Task: estimate the r2SCAN+D3 result for tetragonal HfTe (P4/nmm).
Answer: exfoliation energy normalised by in-plane area 36.8 meV Å⁻² and exfoliation energy excluding the vdW contribution 9.6 meV Å⁻²

Task: estimate the r2SCAN+rVV10 result for trigonal MnCl₂ (manganese chloride) (P3̄m1).
Answer: exfoliation energy normalised by in-plane area 12.8 meV Å⁻²